ZrCoSi (space group Cmcm) by BEEF-vdW => density of states within about 0.4 eV of the Fermi level 0.621 states/eV per atom
MgAs₄ (space group P2₁/c, monoclinic) by HSE => mean distance from As to its 2 nearest neighbours 2.418 Å
IrGaAl₄ (space group I4₁/amd, tetragonal) by rev-vdW-DF2 => density of states within about 0.4 eV of the Fermi level 0.334 states/eV per atom
Cu₈Pt₃ (space group C2/m, monoclinic) by r²SCAN => density 13.04 g/cm³, mean distance to the nearest neighbour 2.591 Å, lattice constant a 8.204 Å, lattice constant b 3.718 Å, lattice constant c 9.482 Å, β of the conventional cell 105.6 °
V₂TiMoO₈(100) (space group Cmm2, orthorhombic), slab thickness = 9.7 Å by HSE (remark: doubtful: it includes the strain energy of another functional's geometry) => surface energy 0.58 J/m²
La₃PtCu(010) (space group C2/m, monoclinic), slab thickness = 8.1 Å by r²SCAN => mean distance to the nearest neighbour 2.768 Å, distance between the film's outermost nuclei 6.300 Å, shortest distance between two atoms 2.469 Å
MgLiCuSiSTe₃ (space group P1, triclinic) by HSE => volume 26.2 Å³ per atom
B5N4P (space group Imm2), C substituting for N (site 2 of 2), 1 in 20 by r²SCAN+D3(BJ) (remark: doubtful: it includes the strain energy of another functional's geometry) => substitution energy 1.76 eV
Ti₄C₂O(001) (space group C2/m, monoclinic), slab thickness = 13.9 Å by r²SCAN+D3(BJ) => work function 4.52 eV
MgCdRh₈Zn₄Ge₂ (space group I4/mmm, tetragonal) by PET-OMat-S (machine-learned potential) => transverse speed of sound in a polycrystal 2.750 km/s, elastic Debye temperature 376.1 K
Cs₂N₃Cl (space group P4/mbm, tetragonal) by r²SCAN => volume 26.2 Å³ per atom
BaCdTiSe₄ (space group P2₁/m, monoclinic) by LDA (remark: doubtful: it includes the strain energy of another functional's geometry) => formation energy -1.12 eV per atom